r²SCAN run on zircon-type hafnium silicate, V_O–B_Si center, q = +1 (remark: such values missed their lab check, which had only other elements; the frozen core may make Hf's shifts 10 to 20% too large) finished: initial-state Hf 4f core-level shift ΔE_B with respect to the perfect crystal for the atom at 2.7 Å from the defect centre = 0.46 eV, initial-state Hf 4f core-level shift ΔE_B with respect to the perfect crystal for the atom at 3.3 Å from the defect centre = 0.60 eV, initial-state Hf 4f core-level shift ΔE_B with respect to the perfect crystal for the atom at 3.4 Å from the defect centre = 0.11 eV, initial-state Hf 4f core-level shift ΔE_B with respect to the perfect crystal for the atom at 3.8 Å from the defect centre = 0.56 eV
r²SCAN run on HfZrO4 (HZO) (Pc, monoclinic), La_Zr–Al_Zr center, polar o-phase, (001) planes stacked Hf/Zr/Hf/Zr, q = -2 (remark: such values missed their lab check, which had only other elements) finished: initial-state Hf 4f core-level shift ΔE_B with respect to the perfect crystal for the atom at 4.9 Å from the defect centre = -0.52 eV